{"compound": "A15 Zr3Au", "system": "+1.5% isotropic strain within the (111) plane", "method": "PBEsol", "electronic DOS in a window of about ±0.2 eV centered on the Fermi energy [states/eV per atom]": 1.076, "average in-plane stress (σ_xx + σ_yy)/2 (tensile > 0) [GPa]": 2.442}
{"compound": "Sc5RuAu4", "space_group": "P4/mmm, #123", "method": "HSE06", "electronic DOS in a window of about ±0.2 eV centered on the Fermi energy [states/eV per atom]": 0.446}
{"compound": "Mn2RuGaN", "space_group": "P4/mmm, #123", "method": "rMS-RPBEl", "electronic DOS in a window of about ±0.2 eV centered on the Fermi energy [states/eV per atom]": 0.808, "spin polarization near E_F [%]": -26.32, "largest local magnetic moment (spin contribution) [μB]": 2.953}
{"compound": "CoCu2Al3", "space_group": "P-3m1", "system": "on the lattice of PtCu2Al3", "method": "MVS", "electronic DOS in a window of about ±0.2 eV centered on the Fermi energy [states/eV per atom]": 0.307}
{"compound": "Nb2AlC MAX phase", "method": "PBEsol", "electronic DOS in a window of about ±0.2 eV centered on the Fermi energy [states/eV per atom]": 0.394}
{"compound": "δ-AuSn", "method": "HSE06", "electronic DOS in a window of about ±0.2 eV centered on the Fermi energy [states/eV per atom]": 0.293, "⟨v_F⟩ [10⁵ m/s]": 13.11}
{"compound": "Mg2PdO3", "space_group": "Immm", "system": "+2.25% shear strain between [100] and [010]", "method": "PBEsol", "electronic DOS in a window of about ±0.2 eV centered on the Fermi energy [states/eV per atom]": 0.617, "total energy per atom referenced to zero strain [meV per atom]": 1.241, "shear stress [GPa]": 1.752}
{"compound": "PbCuO2", "space_group": "Cmmm, #65", "system": "lattice parameters set to CaCuO2 values", "method": "PBEsol", "electronic DOS in a window of about ±0.2 eV centered on the Fermi energy [states/eV per atom]": 0.303, "shear modulus (VRH average) [GPa]": 44.43, "isotropic Young's modulus in the Voigt–Reuss–Hill (VRH) scheme [GPa]": 125.1, "Hill-averaged Poisson ratio": 0.408, "polycrystalline longitudinal elastic wave velocity v_l [km s⁻¹]": 5.128, "v_t (polycrystal) [km s⁻¹]": 2.019}
{"compound": "Sc3Ru2Ga", "space_group": "P4/mmm, #123", "system": "under biaxial strain of +2% in the (001) plane, other dimensions fixed", "method": "TM", "electronic DOS in a window of about ±0.2 eV centered on the Fermi energy [states/eV per atom]": 0.500, "total energy per atom referenced to zero strain [meV per atom]": 12.07, "average in-plane stress (σ_xx + σ_yy)/2 (tensile > 0) [GPa]": 5.572}
{"compound": "TiFe2Al", "space_group": "P4/mmm", "method": "HSE06", "electronic DOS in a window of about ±0.2 eV centered on the Fermi energy [states/eV per atom]": 0.357, "largest local magnetic moment (spin contribution) [μB]": 0.057}
{"compound": "NiPd3", "space_group": "Cmmm, #65", "method": "LDA", "electronic DOS in a window of about ±0.2 eV centered on the Fermi energy [states/eV per atom]": 1.763, "⟨v_F⟩ [10⁵ m/s]": 2.525, "spin polarization near E_F [%]": -53.07, "largest local magnetic moment (spin contribution) [μB]": 0.905}
{"compound": "Cu2Ag7", "space_group": "P-31m, #162", "system": "at 12 GPa", "method": "PBEsol", "electronic DOS in a window of about ±0.2 eV centered on the Fermi energy [states/eV per atom]": 0.231}
{"compound": "SrPt2AlGe", "space_group": "P4/nmm", "system": "on the lattice of SrPt2SnGe", "method": "HLE17", "electronic DOS in a window of about ±0.2 eV centered on the Fermi energy [states/eV per atom]": 0.518}
{"compound": "delta-Pd2Al3", "space_group": "P-3m1", "system": "+2.25% shear strain between [0001] and [11-20]", "method": "N12", "electronic DOS in a window of about ±0.2 eV centered on the Fermi energy [states/eV per atom]": 0.249, "total energy per atom referenced to zero strain [meV per atom]": 0.965, "shear stress [GPa]": 0.947}
{"compound": "GaSnBi", "space_group": "I4mm, #107", "method": "SCAN", "electronic DOS in a window of about ±0.2 eV centered on the Fermi energy [states/eV per atom]": 0.483, "⟨v_F⟩ [10⁵ m/s]": 11.33}
{"compound": "Fe4ZnGaN2", "space_group": "P-6m2, #187", "method": "PBEsol", "remark": "doubtful: it relaxed to a cell whose proportions differ from the given one's by over 8%", "electronic DOS in a window of about ±0.2 eV centered on the Fermi energy [states/eV per atom]": 0.707, "spin polarization near E_F [%]": -27.71, "shear modulus (VRH average) [GPa]": 82.59, "isotropic Young's modulus in the Voigt–Reuss–Hill (VRH) scheme [GPa]": 216.5, "stiffness matrix element C11 [GPa]": 308.5, "stiffness matrix element C12 [GPa]": 137.8}
{"compound": "GeSbTe3", "space_group": "R3m, #160", "system": "+4.5% isotropic strain within the (0001) plane", "method": "SCAN", "electronic DOS in a window of about ±0.2 eV centered on the Fermi energy [states/eV per atom]": 0.710}
{"compound": "CoCuAuNi2", "space_group": "P4mm", "system": "-0.8% biaxial strain in the (001) plane", "method": "HSE06", "remark": "doubtful: the cell isn't fully relaxed", "electronic DOS in a window of about ±0.2 eV centered on the Fermi energy [states/eV per atom]": 0.340, "spin polarization near E_F [%]": -34.49, "largest local magnetic moment (spin contribution) [μB]": 2.329, "total energy per atom referenced to zero strain [meV per atom]": 2.064, "average in-plane stress (σ_xx + σ_yy)/2 (tensile > 0) [GPa]": -2.801}
{"compound": "Eu2MnH6", "space_group": "P-3m1, #164", "system": "lattice parameters set to Eu2MgH6 values", "method": "TM", "electronic DOS in a window of about ±0.2 eV centered on the Fermi energy [states/eV per atom]": 1.297, "spin polarization near E_F [%]": 90.73, "largest local magnetic moment (spin contribution) [μB]": 6.475}
{"compound": "L12 PdCu3", "space_group": "Pm-3m, #221", "method": "optB86b-vdW", "electronic DOS in a window of about ±0.2 eV centered on the Fermi energy [states/eV per atom]": 0.386, "⟨v_F⟩ [10⁵ m/s]": 6.862}
{"compound": "ZnRhCo2C", "space_group": "P4/mmm, #123", "method": "rSCAN", "electronic DOS in a window of about ±0.2 eV centered on the Fermi energy [states/eV per atom]": 0.570, "spin polarization near E_F [%]": -0.78, "largest local magnetic moment (spin contribution) [μB]": 1.137}
{"compound": "Pb2CGe", "space_group": "R3m, #160", "method": "AM05", "electronic DOS in a window of about ±0.2 eV centered on the Fermi energy [states/eV per atom]": 0.243, "⟨v_F⟩ [10⁵ m/s]": 5.575}
{"compound": "B20 PtAl", "space_group": "P2_13, #198", "method": "PBEsol", "electronic DOS in a window of about ±0.2 eV centered on the Fermi energy [states/eV per atom]": 0.210}
{"compound": "CoSc2O", "space_group": "R-3m", "system": "-3% uniaxial strain along [0001]", "method": "HSE06", "electronic DOS in a window of about ±0.2 eV centered on the Fermi energy [states/eV per atom]": 0.443, "⟨v_F⟩ [10⁵ m/s]": 4.670, "total energy per atom referenced to zero strain [meV per atom]": 8.389, "tension-positive uniaxial stress [GPa]": -6.287}
{"compound": "Ag2In3Bi", "space_group": "Fmm2", "method": "WC", "electronic DOS in a window of about ±0.2 eV centered on the Fermi energy [states/eV per atom]": 0.430}
{"compound": "HoGa2", "space_group": "Fd-3m, #227", "system": "lattice parameters set to HoAl2 values", "experiment": "unstrained HoGa2 (P6/mmm): ordered moment = 9.5 μB (for Ho, 4.2 K)", "method": "PBEsol+SOC", "electronic DOS in a window of about ±0.2 eV centered on the Fermi energy [states/eV per atom]": 1.641, "largest local magnetic moment (spin contribution) [μB]": 3.408, "maximum magnitude of the site-projected orbital moment [μB]": 3.758}
{"compound": "LaCoIr", "space_group": "Imma, #74", "system": "at 10 GPa", "method": "LDA", "electronic DOS in a window of about ±0.2 eV centered on the Fermi energy [states/eV per atom]": 0.955}
{"compound": "TaS2", "space_group": "R-3m", "system": "+1% uniaxial strain along [0001]", "method": "LDA", "electronic DOS in a window of about ±0.2 eV centered on the Fermi energy [states/eV per atom]": 0.537}
{"compound": "Cr4CoRh", "space_group": "F-43m, #216", "method": "MS-B86bl", "electronic DOS in a window of about ±0.2 eV centered on the Fermi energy [states/eV per atom]": 0.745}
{"compound": "Ca2CuGe2", "space_group": "C2/m, #12", "system": "[100] axis strained uniaxially by -1%", "method": "r2SCAN", "electronic DOS in a window of about ±0.2 eV centered on the Fermi energy [states/eV per atom]": 0.303, "total energy per atom referenced to zero strain [meV per atom]": 0.787, "tension-positive uniaxial stress [GPa]": -1.007}
{"compound": "Nb5CN4", "space_group": "R-3m, #166", "system": "at 10 GPa", "method": "PBEsol", "electronic DOS in a window of about ±0.2 eV centered on the Fermi energy [states/eV per atom]": 0.419}
{"compound": "RhIrNi2Al4", "space_group": "Pmm2, #25", "method": "r2SCAN", "electronic DOS in a window of about ±0.2 eV centered on the Fermi energy [states/eV per atom]": 0.392}